First-principles data

Mg4IrRhSn2 (P-6m2) was studied in DFT-r2SCAN, where its lattice parameter a equals 4.530 Å, its lattice constant c equals 8.637 Å, its density equals 6.812 g/cm³ and its mean nearest-neighbour distance equals 2.716 Å.

Within DFT-HSE06, NaLiAu2F8 (C2/m) (+1.2% biaxial strain in the (001) plane) is found to have a lattice parameter a of 9.445 Å, a cell length b of 6.671 Å, a lattice constant c of 7.259 Å, a density of 5.307 g/cm³, a mean nearest-neighbour distance of 1.945 Å and a minimum distance from F to its nearest neighbors of 1.910 Å.

orthorhombic AlNbV (Imma) was studied in DFT-r2SCAN, where its lattice parameter a equals 4.913 Å, its cell length b equals 5.154 Å, its lattice constant c equals 7.375 Å, its density equals 6.076 g/cm³, its mean nearest-neighbour distance equals 2.650 Å and its mean separation ⟨d⟩ between niobium and its 16 closest neighbors equals 3.020 Å.

monoclinic AsBi2Se (C2/m) was studied in DFT-PBEsol, where its lattice parameter a equals 7.154 Å, its cell length b equals 4.016 Å, its lattice constant c equals 7.780 Å, its density equals 8.868 g/cm³, its mean nearest-neighbour distance equals 2.974 Å and its mean separation ⟨d⟩ between bismuth and its 6 closest neighbors equals 3.002 Å.

Mg2CdZn2S5 (I-4m2) (+1.5% biaxial strain in the (001) plane) was studied in DFT-r2SCAN, where its lattice parameter a equals 4.005 Å, its lattice constant c equals 27.56 Å, its density equals 3.397 g/cm³, its mean nearest-neighbour distance equals 2.415 Å, its minimum distance from Cd to its nearest neighbors equals 2.534 Å and its maximum first-shell bond length around cadmium equals 2.534 Å.

tetragonal As2NbSi2Ti (P4mm) was studied in DFT-r2SCAN, where its lattice parameter a equals 3.483 Å, its lattice constant c equals 7.881 Å, its density equals 6.025 g/cm³ and its mean nearest-neighbour distance equals 2.598 Å.

Within DFT-r2SCAN, monoclinic BaO5Sr4 (C2/m) is found to have a lattice parameter a of 12.30 Å, a cell length b of 3.698 Å, a lattice constant c of 9.095 Å, a density of 5.243 g/cm³, a mean nearest-neighbour distance of 2.554 Å and a lattice parameter β (conventional cell) of 119.6 degrees.

Within DFT-r2SCAN, hexagonal CoGeTi (P-62m) is found to have a lattice parameter a of 6.169 Å, a lattice constant c of 3.693 Å, a density of 7.344 g/cm³, a mean nearest-neighbour distance of 2.453 Å, a minimum distance from Co to its nearest neighbors of 2.378 Å and a maximum first-shell bond length around cobalt of 2.954 Å. Experiment gives it a = 6.222, c = 3.728 Å (Fe2P type).

Sc2GaAlN4 (P4/mmm) (+1.2% biaxial strain in the (001) plane) was studied in DFT-HSE06, where its lattice parameter a equals 3.105 Å, its lattice constant c equals 8.635 Å, its density equals 4.840 g/cm³, its mean nearest-neighbour distance equals 2.131 Å, its minimum distance from N to its nearest neighbors equals 2.090 Å and its maximum first-shell bond length around nitrogen equals 2.227 Å.

tetragonal IrSrTa (P4/nmm) was studied in DFT-r2SCAN, where its lattice parameter a equals 4.518 Å, its lattice constant c equals 7.543 Å, its density equals 9.938 g/cm³ and its mean nearest-neighbour distance equals 2.875 Å.

orthorhombic CrRh (Pmma) (6 GPa) was studied in DFT-r2SCAN, where its lattice parameter a equals 4.130 Å, its cell length b equals 2.622 Å, its lattice constant c equals 4.547 Å, its density equals 10.45 g/cm³, its mean nearest-neighbour distance equals 2.537 Å and its minimum distance from Cr to its nearest neighbors equals 2.531 Å.

rhombohedral lithium hafnium chloride (R-3) was studied in HSE06+D3, where its lattice parameter a equals 6.316 Å, its lattice constant c equals 18.00 Å, its density equals 3.246 g/cm³ and its mean nearest-neighbour distance equals 2.469 Å.